Simulation summary

compound, symmetry, functional, incompressibility [GPa]
diphosphorus trisulfide, C2, r²SCAN+rVV10, 20
copper scandium oxide (CuSc₃O₅), Pbam, r²SCAN+U, 155
Cs4Cu2Cd5S8, C2, DFT (r2SCAN), 26
W₂SiTeSe₅, P2, r²SCAN+rVV10, 25
cadmium orthovanadate, P2₁/c, DFT (r2SCAN), 57
copper americium oxide (CuAmO₂), R3̄m, r²SCAN+U, 113
BaSbF₅, P4/nmm, r²SCAN+rVV10, 30
intermetallic RhSn₃, Cmce, r²SCAN+rVV10, 94
Li6Ca2SnS6, R-3, DFT (r2SCAN), 50
NaSnSi₂As₃, P6₃, DFT (r2SCAN), 47
Be₂B₂O₅, C2, DFT (r2SCAN), 223
SnBi8Se, I4, r²SCAN+rVV10, 40